Computed values

formula	system	method	remark	E_onset(with defect) − E_onset(without defect) for the same atom's O K-edge absorption [eV]	E_centroid(with defect) − E_centroid(without defect) for the same atom's O K-edge absorption [eV]
amorphous InGaZnO4 of low density (5.24 g/cm³)	O atom (neighbours Zn at 1.85 Å (which has 3 O), Ga at 1.90 Å (5 O), Ga at 1.95 Å (4 O); 3.53 Å from the defect) at an O vacancy (charge 0; the missing O was bonded to 1 In, 1 Ga and 1 Zn; nearest metals Ga at 1.5 Å, In at 1.9 Å, Zn at 3.0 Å, Zn at 3.4 Å and Zn at 3.7 Å)	r2SCAN with half a core hole	such values missed their lab check; a learned potential made the glass	-0.22	0.15